DFT results

LaTeI (Pnma, no. 62) by DFT-r2SCAN => B0 32 GPa
Y₃CuO (Pnma, no. 62) by DFT-r2SCAN => B0 87 GPa
Ag₄Au₃ (Immm, no. 71) by DFT-r2SCAN => B0 124 GPa
PrRh₅P₂ (Immm, no. 71) by DFT-r2SCAN => B0 195 GPa
TiCuSn (P6₃mc, no. 186) by r²SCAN+rVV10 => B0 107 GPa
Nd₂Mn₃Cu₉As₇ (P6̄, no. 174) by DFT-r2SCAN => B0 104 GPa
HoFe₃Ge₂ (P6₃/mmc, no. 194) by DFT-r2SCAN => B0 114 GPa
Mn₃Ta₂O₈ (I4₁/a, no. 88) by r²SCAN+U => B0 137 GPa
GeAs4Se4 (P-3m1) by r²SCAN+D4 => B0 38 GPa
NbVCo (Amm2, no. 38) by DFT-r2SCAN => B0 195 GPa
CuGeAsS (Pca21) by r²SCAN+rVV10 => B0 79 GPa
PaHfCo2 (I4/mmm) by DFT-r2SCAN => B0 127 GPa